We ran PBE0-D3(BJ)//ωB97X-D3(BJ) on the gas-phase dissociation Ti(OEt) → Ti + OEt (remark: not checked against measurements; a ground state's spin is unsure; a structure keeps a stray imaginary mode) and found that its bond dissociation energy at 0 K is 4.10 eV.

When the gas-phase dissociation Si2H5(NiPr2) → SiH3SiH2NCH(CH3)2 + iPr (parent molecule: (diisopropylamino)disilane) is calculated with PBE0-D3(BJ)//ωB97X-D3(BJ) (remark: not checked against measurements), the bond dissociation energy at 0 K is 3.24 eV.

We ran B2GP-PLYP-D3(BJ)//ωB97X-D3(BJ) on the gas-phase dissociation BMeEt → BEt + CH3 (remark: not checked against measurements) and found that its bond dissociation energy at 0 K is 3.28 eV.

When the gas-phase dissociation BF2Cl → BFCl + F is calculated with r²SCAN-D4//ωB97X-D3(BJ) (remark: not checked against measurements), the bond dissociation energy at 0 K is 7.05 eV.

When the gas-phase atomization of NbH to Nb + H is calculated with PBE0-D3(BJ)//ωB97X-D3(BJ) (remark: not checked against measurements), the bond dissociation energy at 0 K is 2.55 eV.

When the gas-phase dissociation BH3(NMe3) → BH3 + NMe3 is calculated with CCSD(T)//ωB97X-D3(BJ) (remark: not checked against measurements), the bond dissociation energy at 0 K is 1.58 eV.

When the removal of OH from gaseous FSO3H to leave SO2F (parent molecule: fluorosulfonic acid) is calculated with B2GP-PLYP-D3(BJ)//ωB97X-D3(BJ) (remark: not checked against measurements), the bond dissociation energy at 0 K is 3.79 eV.

When the removal of one bromine atom from an isolated PbBr3 molecule to leave PbBr2 is calculated with r²SCAN-D4//ωB97X-D3(BJ) (remark: not checked against measurements), the bond dissociation energy at 0 K is 1.07 eV.

We ran r²SCAN-D4//ωB97X-D3(BJ) on the gas-phase dissociation VO(OMe)2 → VO(OMe) + OCH3 (remark: not checked against measurements) and found that its bond dissociation energy at 0 K is 4.62 eV.

When the gas-phase dissociation RhCp(CO)(N2) → RhCp(CO) + N2 is calculated with r²SCAN-D4//ωB97X-D3(BJ) (remark: not checked against measurements; a ground state's spin is unsure), the bond dissociation energy at 0 K is 1.32 eV.

We ran r²SCAN-D4//ωB97X-D3(BJ) on the gas-phase dissociation SiMe3(NCO) → SiMe3 + NCO (remark: not checked against measurements) and found that its bond dissociation energy at 0 K is 5.15 eV.

When the removal of one bromine atom from an isolated GeClBr molecule to leave GeCl is calculated with PBE0-D3(BJ)//ωB97X-D3(BJ) (remark: not checked against measurements), the bond dissociation energy at 0 K is 3.50 eV.

We ran PBE0-D3(BJ)//ωB97X-D3(BJ) on the gas-phase dissociation GaCl2Br → GaClBr + Cl (remark: not checked against measurements) and found that its bond dissociation energy at 0 K is 4.01 eV.

We ran B2GP-PLYP-D3(BJ)//ωB97X-D3(BJ) on the gas-phase dissociation SnCl3(SMe) → SnCl3 + SMe (remark: not checked against measurements) and found that its bond dissociation energy at 0 K is 2.75 eV.

When the gas-phase dissociation SiMe2(NH2)2 → SiMe2(NH2) + NH2 is calculated with ωB97M-V//ωB97X-D3(BJ) (remark: not checked against measurements), the bond dissociation energy at 0 K is 4.75 eV.

We ran ωB97M-V//ωB97X-D3(BJ) on the removal of SiH3 from gaseous Ir(SiH3)(CO)3 to leave Ir(CO)3 (remark: not checked against measurements) and found that its bond dissociation energy at 0 K is 3.24 eV.